Calculated properties

| Compound | Symmetry | System | Functional | avg. 1NN radial relaxation around the defect (+ outward, − inward) [angstrom] | max. displacement of host atoms [angstrom] |
|---|---|---|---|---|---|
| La4RhPd intermetallic | P4/mcc | neutral palladium vacancy (V_Pd), 24-atom supercell | r2SCAN meta-GGA | 0.009 | 0.113 |